Within LDA, tetragonal GaBP₂ (P4̄m2, #115) (remark: doubtful: it includes the strain energy of another functional's geometry) is found to have a mixing enthalpy with respect to F4̄3m GaP and F4̄3m BP of 218.9 meV atom⁻¹.